Simulation summary

We ran WC on HfCrAu6 (P4/mmm) (remark: not the ground state) and found that its near-Fermi-level density of states (DOS, window half-width ≈ 0.2 eV) is 0.617 states/eV per atom, its spin polarization ratio near the Fermi energy is 2.32 % and its largest atomic spin magnetic moment is 3.805 Bohr magnetons.
We ran optPBE-vdW on HfTe (P4/nmm, No. 129) (+3.6% biaxial strain in the (001) plane) and found that its near-Fermi-level density of states (DOS, window half-width ≈ 0.2 eV) is 0.655 states/eV per atom, its mean carrier speed at the Fermi energy is 2.906 10⁵ m/s, its E_strained − E_unstrained is 37.65 meV/atom and its mean biaxial stress (tension positive) is 6.219 GPa.
We ran WC on ZrRhGa (P-6m2, No. 187) and found that its near-Fermi-level density of states (DOS, window half-width ≈ 0.2 eV) is 0.742 states/eV per atom and its mean carrier speed at the Fermi energy is 4.381 10⁵ m/s.
When BaCu2O3 (Cmmm, No. 65) (-1% biaxial strain in the (001) plane) is calculated with PBEsol, the near-Fermi-level density of states (DOS, window half-width ≈ 0.2 eV) is 0.298 states/eV per atom, the E_strained − E_unstrained is 3.463 meV/atom and the mean biaxial stress (tension positive) is -3.394 GPa.
When Ru4RhNi (P3m1, No. 156) (at 5 GPa) is calculated with r2SCAN, the near-Fermi-level density of states (DOS, window half-width ≈ 0.2 eV) is 0.961 states/eV per atom.
We ran MS-B86bl on TaTiCo3Cu (R3m, No. 160) (+1.6% uniaxial strain along [0001]) and found that its near-Fermi-level density of states (DOS, window half-width ≈ 0.2 eV) is 1.145 states/eV per atom.
When YZnAl4 (F-43m, No. 216) is calculated with mBEEF, the near-Fermi-level density of states (DOS, window half-width ≈ 0.2 eV) is 0.613 states/eV per atom.
When Mo2Al2C (P63/mmc, No. 194) is calculated with LDA, the near-Fermi-level density of states (DOS, window half-width ≈ 0.2 eV) is 0.393 states/eV per atom.
We ran PBEsol on CoPtNi2Cu4 (I4mm, No. 107) and found that its near-Fermi-level density of states (DOS, window half-width ≈ 0.2 eV) is 1.228 states/eV per atom, its spin polarization ratio near the Fermi energy is -61.55 %, its Voigt–Reuss–Hill shear modulus is 68.33 GPa, its polycrystalline Young's modulus (Hill) is 184.3 GPa, its elastic constant C11 is 256.6 GPa and its elastic constant C12 is 179.9 GPa.
When Ru3Mo4 (I4/mmm, No. 139) (on the lattice of W3Mo4) is calculated with vdW-DF-cx, the near-Fermi-level density of states (DOS, window half-width ≈ 0.2 eV) is 1.257 states/eV per atom.
We ran HSE06 on Gd2AgZn (P4/mmm, No. 123) (+2% biaxial strain in the (001) plane, other dimensions held) and found that its near-Fermi-level density of states (DOS, window half-width ≈ 0.2 eV) is 0.598 states/eV per atom, its spin polarization ratio near the Fermi energy is 18.76 %, its largest atomic spin magnetic moment is 7.354 Bohr magnetons, its E_strained − E_unstrained is 7.851 meV/atom and its mean biaxial stress (tension positive) is 2.430 GPa.
We ran SG4 on SrIr3Ga2 (P6/mmm, No. 191) (+1.12% shear strain between [1-100] and [11-20]) (remark: doubtful) and found that its near-Fermi-level density of states (DOS, window half-width ≈ 0.2 eV) is 0.521 states/eV per atom.
When La2Ni2SnSiC2 (P4mm) is calculated with WC, the near-Fermi-level density of states (DOS, window half-width ≈ 0.2 eV) is 0.488 states/eV per atom.
We ran GFN1-xTB (tight binding) on Ge3Si2C (Cm) (at 3 GPa) and found that its near-Fermi-level density of states (DOS, window half-width ≈ 0.2 eV) is 0.044 states/eV per atom.
When D0a MoNi3 (+1.2% biaxial strain in the (010) plane) is calculated with HSE06, the near-Fermi-level density of states (DOS, window half-width ≈ 0.2 eV) is 0.441 states/eV per atom, the E_strained − E_unstrained is 4.818 meV/atom and the mean biaxial stress (tension positive) is 5.436 GPa.
When MoTe2F (R-3m, No. 166) (on the lattice of CrTe2F) is calculated with MS-B86bl, the near-Fermi-level density of states (DOS, window half-width ≈ 0.2 eV) is 0.651 states/eV per atom, the mean carrier speed at the Fermi energy is 3.717 10⁵ m/s, the spin polarization ratio near the Fermi energy is 12.55 % and the largest atomic spin magnetic moment is 1.499 Bohr magnetons.